Computed values

According to r2SCAN+D3(BJ), C7H8Se in P21 (at 1 GPa) has a calculated energy gap of 3.2 eV.
According to rMS-RPBEl, tetragonal Al5Ni4Ta in P4/mmm, no. 123 (+1.5% (001) biaxial strain) has a near-Fermi-level density of states (DOS, window half-width ≈ 0.2 eV) of 0.416 states/eV per atom and a ⟨σ∥⟩ (tension positive) of 3.238 GPa.
At the r²SCAN level, tetragonal LaCaSeS in P4mm, no. 99 shows a lowest optical-branch frequency at the BZ center (negative for an imaginary mode) of 51.67 cm^-1.
At the SevenNet-l3i5 (machine-learned potential) level, hexagonal SnBiCu6 in P-6m2, no. 187 shows a lowest optical-branch frequency at the BZ center (negative for an imaginary mode) of 46.18 cm^-1.
According to rVV10, triclinic C8H10N2O6 in P1, no. 1 (remark: doubtful: the cell isn't fully relaxed) has a calculated minimum direct band gap of 2.836 eV.
According to PET-OMat-S (machine-learned potential), monoclinic VTi4Se8 in C2/m, no. 12 has a compression modulus of 53 GPa.
At the sX-LDA level, tetragonal CO2 in P4_2/mnm, no. 136 (under 0.5 GPa pressure) shows a calculated energy gap of 7.9 eV.
At the TASK level, trigonal RhBaO6I in P312, no. 149 (under 10 GPa pressure) shows a calculated minimum direct band gap of 2.695 eV.